Computed values

Compound, Method, Remark, Bulk over shear modulus, Longitudinal sound speed [km/s], Transverse sound speed [km/s], Mean sound speed [km/s], Debye temperature [K], Minimum lattice thermal conductivity [W/(m K)]
antiperovskite Nd3AlC, DFT (r2SCAN), "metallic, and in good metals electrons carry most of the heat", 1.39, 4.73, 2.86, 3.16, 316, 0.65